DFT results

GGA-PBEsol predicts that Ga<sub>2</sub>Al<sub>2</sub>CoFe<sub>2</sub> in Fmmm (-4.5% isotropic strain within the (001) plane) has a DOS within ~0.2 eV of E<sub>F</sub> of 0.550 states/eV per atom, a strain energy of 71.52 meV atom⁻¹ and a half-trace of the in-plane stress tensor (compression negative) of -21.39 GPa.
GGA-PBEsol predicts that Zn<sub>5</sub>Au<sub>2</sub>Y in Immm has a DOS within ~0.2 eV of E<sub>F</sub> of 0.354 states/eV per atom.
DFT-LDA gives Si5CSn4 in R3m (at 3 GPa) a DOS within ~0.2 eV of E<sub>F</sub> of 0.083 states/eV per atom.
AM05 gives Au<sub>4</sub>AgSc<sub>5</sub> in P4/mmm (remark: doubtful) a DOS within ~0.2 eV of E<sub>F</sub> of 0.828 states/eV per atom.
WC gives NiRu<sub>3</sub> in Pmm2 (-0.75% isotropic strain within the (001) plane) a DOS within ~0.2 eV of E<sub>F</sub> of 1.027 states/eV per atom and an average v<sub>F</sub> of 3.445 10⁵ m/s.
HSE gives Ni<sub>4</sub>PtFe<sub>3</sub> in C2/m (-1.5% isotropic strain within the (010) plane) a DOS within ~0.2 eV of E<sub>F</sub> of 0.261 states/eV per atom, a spin polarisation near the Fermi level of -23.94 % and a largest local spin magnetic moment μ<sub>spin</sub> of 3.375 μ_B.
HSE predicts that B2 TiNi in Pm-3m (under 8 GPa) has a DOS within ~0.2 eV of E<sub>F</sub> of 0.686 states/eV per atom and an average v<sub>F</sub> of 5.860 10⁵ m/s.
DFT-LDA gives Ru<sub>2</sub>Ca<sub>2</sub>N<sub>3</sub> in C2/m a DOS within ~0.2 eV of E<sub>F</sub> of 0.672 states/eV per atom.
GGA-PBEsol predicts that PtBa<sub>4</sub>SeI<sub>2</sub> in P2/m has a DOS within ~0.2 eV of E<sub>F</sub> of 0.802 states/eV per atom.
OFR2 predicts that PbHgAg<sub>2</sub>S<sub>2</sub>Te<sub>2</sub> in C2 has a DOS within ~0.2 eV of E<sub>F</sub> of 0.216 states/eV per atom.
GGA-PBEsol gives Mo<sub>7</sub>Nb in P4/mmm (under 20 GPa) a DOS within ~0.2 eV of E<sub>F</sub> of 0.519 states/eV per atom.
r²SCAN gives MoCr<sub>4</sub> in R-3m (lattice parameters set to V<sub>4</sub>Mo values) a DOS within ~0.2 eV of E<sub>F</sub> of 0.697 states/eV per atom.
BEEF-vdW gives RhMo<sub>3</sub> in Pm-3n ((110)-plane biaxial strain: +1.5%, cell clamped out of plane) a DOS within ~0.2 eV of E<sub>F</sub> of 1.416 states/eV per atom, a strain energy of 11.12 meV atom⁻¹ and a half-trace of the in-plane stress tensor (compression negative) of 7.804 GPa.
r²SCAN gives PbCr<sub>7</sub> in I4/mmm (lattice parameters set to Cr<sub>7</sub>Ga values) (remark: doubtful) a DOS within ~0.2 eV of E<sub>F</sub> of 0.488 states/eV per atom, a spin polarisation near the Fermi level of -82.08 %, a polycrystalline shear modulus in the Voigt-Reuss-Hill approximation of 108.3 GPa, a Young's modulus (Voigt–Reuss–Hill average) of 255.4 GPa, a C11 of 263.1 GPa and a C12 of 34.04 GPa.
LAK predicts that Ce<sub>2</sub>AsCl<sub>2</sub>I in P4mm (under uniaxial strain of +2% in the [001] direction) has a DOS within ~0.2 eV of E<sub>F</sub> of 2.078 states/eV per atom, a spin polarisation near the Fermi level of 99.08 % and a largest local spin magnetic moment μ<sub>spin</sub> of 1.101 μ_B.
GGA-PBEsol predicts that Ba2Zn3 in R-3m has a DOS within ~0.2 eV of E<sub>F</sub> of 1.098 states/eV per atom.